Calculations on tetragonal MgAg2SnS4 [P-42m, No. 111] with HSE06 yield a unit-cell parameter a of 5.656 Å, a unit-cell parameter c of 6.004 Å, a volumetric mass density of 4.211 g/cm³ and an average distance from each atom to its closest neighbor of 2.457 Å.
With r²SCAN+D3(BJ), we obtain for Sb2Ga2SSe5 [P-3m1] a unit-cell parameter a of 3.811 Å, a unit-cell parameter c of 18.83 Å, a volumetric mass density of 5.677 g/cm³, an average distance from each atom to its closest neighbor of 2.668 Å, a shortest Sb nearest-neighbour distance of 2.740 Å and a first-shell Sb bond distance (max.) of 2.866 Å.